Simulation summary

Formula & Symmetry & Theory & Volume [Å³ per atom] \\
\hline
Li$_{4}$HF$_{3}$ & Pm$\bar{3}$m, No. 221 & r²SCAN & 8 \\